Computed values

[PET-OMat-S (machine-learned potential)] Co6ZnGaSi4 (P6/mmm) (remark: without LO-TO splitting): highest zone-center phonon frequency = 469 cm⁻¹
[r2SCAN] CsCl-type AuMg (remark: without LO-TO splitting): highest zone-center phonon frequency = 200 cm⁻¹
[GFN1-xTB (tight binding)] ordered Ga₀.₇₅Al₀.₂₅N (#121), -1.5% strain applied along the [001] axis (remark: without LO-TO splitting): highest zone-center phonon frequency = 516 cm⁻¹
[r2SCAN] As₂GeO₈Sr (#12), keeping the BaGeAs₂O₈ lattice (remark: without LO-TO splitting): highest zone-center phonon frequency = 927 cm⁻¹